According to DD-RSH-CAM, a v_S center in hexagonal calcium zinc oxysulfide (space group P6₃mc, #186) has a transition level above valence band (+2/0) of 2.30 eV, a transition level below conduction band (+2/0) of 2.67 eV, a transition level above valence band (0/-1) of 4.41 eV, a transition level below conduction band (0/-1) of 0.56 eV, a transition level above valence band (-1/-2) of 4.87 eV and a transition level below conduction band (-1/-2) of 0.10 eV.
According to r²SCAN, Ga_Hf-Sc_Hf in monoclinic HZO (space group Pc, #7) (compositionally ordered alloy) (remark: the host may rearrange around Ga_Hf–Sc_Hf(0)) has a transition level above valence band (0/-2) of 0.45 eV.